| Crystal | Symmetry | Case | Method | Remark | Result | measured |
|---|---|---|---|---|---|---|
| wurtzite AlN | P63mc | Si on N's site, in its lowest form at each charge | r2SCAN | not checked against measurements | charge-state transition level (+1/0) referenced to the VBM 1.76 eV; pressure coefficient of the energy separation from the VBM up to the (+1/0) level 9 meV/GPa; pressure coefficient of the (+1/0) transition level relative to the conduction band, as depth below the CBM 33 meV/GPa | AlN (P63mc): defect level below the conduction band = 0.32 eV (for Si, donor, activation energy, Hall effect) |
| Al adatom defect on a suspended 1T-PtS2 monolayer | - | - | r2SCAN+rVV10 with spin–orbit coupling | the same atoms are lower as another defect; such values missed their lab check | charge-state transition level (+2/+1) referenced to the VBM -0.49 eV; charge-state transition level (+2/+1) under the CBM 2.50 eV; (+2/+1) transition level referenced to vacuum -7.09 eV; charge-state transition level (+1/0) referenced to the VBM 0.91 eV; charge-state transition level (+1/0) under the CBM 1.11 eV; (+1/0) transition level referenced to vacuum -5.69 eV | - |
| HfZrO4 | P-1 | antimony incorporated on the zirconium sublattice, alloy with an ordered atomic arrangement | G₀W₀@r2SCAN + r2SCAN relaxation energies | the host's gap may be too narrow; not converged with the cell's size; not checked against measurements | charge-state transition level (+1/-1) referenced to the VBM 3.18 eV | - |
| monoclinic ZrO2 | - | tungsten incorporated on the zirconium sublattice | DD-RSH-CAM | spin-orbit coupling matters here, and is left out; less sure for a partly filled d or f shell | charge-state transition level (+2/+1) referenced to the VBM 3.47 eV; charge-state transition level (+2/+1) under the CBM 2.82 eV; charge-state transition level (+1/0) referenced to the VBM 4.03 eV; charge-state transition level (+1/0) under the CBM 2.26 eV; charge-state transition level (0/-1) referenced to the VBM 5.90 eV; charge-state transition level (0/-1) under the CBM 0.39 eV | - |
| Bi adatom defect on a suspended 1T-SnS2 monolayer | - | - | dielectric-dependent range-separated hybrid r2SCAN | a shallow level, mostly set by the cell's size; depends on the cell's size; such values missed their lab check | charge-state transition level (+1/0) referenced to the VBM 2.65 eV; charge-state transition level (+1/0) under the CBM 0.94 eV; (+1/0) transition level referenced to vacuum -5.38 eV | - |
| 2H-MoS2 | P63/mmc | scandium incorporated on the molybdenum sublattice | HSE06 + a hydrogenic model with r2SCAN's band mass | less sure for a partly filled d or f shell; not checked against measurements | charge-state transition level (0/-1) referenced to the VBM 0.09 eV; charge-state transition level (0/-1) under the CBM 1.36 eV | - |
| GaN | - | phosphorus incorporated on the nitrogen sublattice neighboring phosphorus incorporated on the nitrogen sublattice, lowest formation energy configuration for each q | r2SCAN | not checked against measurements | charge-state transition level (+2/0) referenced to the VBM 0.29 eV; pressure coefficient of the energy separation from the VBM up to the (+2/0) level 4 meV/GPa; pressure coefficient of the (+2/0) transition level relative to the conduction band, as depth below the CBM 32 meV/GPa | - |
| β-Ga2O3 | C2/m | nitrogen interstitial, net magnetization 1 μB (q = 0), 0 μB (q = -1), metastable geometry for q = 0 | HSE06 | - | charge-state transition level (0/-1) referenced to the VBM 2.57 eV; charge-state transition level (0/-1) under the CBM 1.63 eV | - |
| alpha-Si3N4 | - | manganese interstitial | DD-RSH-CAM | a lower state may be missing; less sure for a partly filled d or f shell; a charge may not be stable; this method missed its lab check | charge-state transition level (-1/-2) referenced to the VBM 6.67 eV; charge-state transition level (-1/-2) under the CBM 0.58 eV; charge-state transition level (-2/-3) referenced to the VBM 6.74 eV; charge-state transition level (-2/-3) under the CBM 0.51 eV; charge-state transition level (-3/-4) referenced to the VBM 6.78 eV; charge-state transition level (-3/-4) under the CBM 0.47 eV | - |
| GeSi3 | P-4m2 | molybdenum incorporated on the germanium sublattice, alloy with an ordered atomic arrangement | HSE06 | less sure for a partly filled d or f shell; a charge may not be stable; this method missed its lab check | charge-state transition level (0/-1) referenced to the VBM 0.92 eV; charge-state transition level (0/-1) under the CBM 0.00 eV | - |
| bixbyite In2O3 | Ia-3 | yttrium incorporated on the indium sublattice, lowest formation energy configuration for each q | HSEsol | not checked against measurements | charge-state transition level (+1/0) referenced to the VBM 0.09 eV; pressure coefficient of the energy separation from the VBM up to the (+1/0) level -9 meV/GPa; pressure coefficient of the (+1/0) transition level relative to the conduction band, as depth below the CBM 43 meV/GPa | - |
| hawleyite (CdS) | - | ruthenium incorporated on the cadmium sublattice | HSE06 | less sure for a partly filled d or f shell | charge-state transition level (+2/+1) referenced to the VBM 0.73 eV; charge-state transition level (+2/+1) under the CBM 1.38 eV; charge-state transition level (+1/0) referenced to the VBM 1.08 eV; charge-state transition level (+1/0) under the CBM 1.03 eV | - |